Compound; System; Functional; Remark; E_m of the substitutional F–Rh vacancy pair along [-101] [eV]
F diffusion along the coincidence interface of Rh(111) with bcc Ta(110); matched at 6:5 surface cells, rotated by 19.5°, Ta strained by -0.4% and -2.4%; PBEsol; "the same calculation in r2SCAN missed its lab check; an idealized interface; metastable, as the host can rebuild around the defect; may depend on the cell's width"; 1.41